Calculated properties

Formula & System & Method & Remark & Result \\
\hline
cadmium-doped wurtzite ZnO (8.33% of cation sites) & zero pressure, one Zn$_{44}$Cd$_4$O$_{48}$ SQS, single-domain state & LDA & not checked against measurements & elastic constant C11 212 GPa; elastic constant C12 136 GPa; elastic constant C13 122 GPa; elastic constant C33 225 GPa; elastic constant C44 35 GPa \\
OH-terminated amorphous TiO$_2$ (4.1 OH nm⁻²) & reaction [C5H13O2Si]* + Ru(tmm)(CO)3 → [C5H13O2Si]Ru(tmm)(CO)2* + CO (Ru(tmm)(CO)3 = tricarbonyl(trimethylenemethane)ruthenium) at a full inhibitor layer of trimethoxy(propyl)silane (bound by Si(nPr)(OMe)3 + H* → SiC5H13O2* + CH4O; 2.0 per nm²), surface cell area 1.46 nm² & ωB97M-V//r2SCAN+rVV10 & not checked against measurements; an unconfirmed saddle; one patch of a glass that a learned potential made & transition-state energy (relative to the separated reactants) 0.87 eV; activation barrier (from the adsorbed state) 1.59 eV \\
InGaZnO$_4$ in a low-density amorphous state at 5.24 g/cm³ & O atom (bonded to 3 In at 2.02 to 2.10 Å), defect-free, melt-quenched sample 4 & LAK on r2SCAN geometries & such values missed their lab check; a learned potential made the glass & quadrupole coupling C_Q of ¹⁷O 4.05 MHz \\
freestanding (011)-oriented ZrO$_2$ thin film 8 cation layers thick, cut from the ferroelectric orthorhombic Pca2_1 phase & polar c axis, in-plane lattice parameters relaxed, as-cut surface areas, clean surfaces, faces labeled by the as-cut polarization & one-shot HSE06 on r2SCAN+rVV10 orbitals and geometries & not checked against measurements; the film left that phase as it relaxed, and what it became depends on the search; the k-mesh can miss a band edge & ionisation energy (polarization's positive face) 7.61 eV; ionisation energy (polarization's negative face) 7.61 eV; electron affinity (polarization's positive face) 2.02 eV; electron affinity (polarization's negative face) 2.02 eV; theoretical band gap (counting any surface states) 5.6 eV \\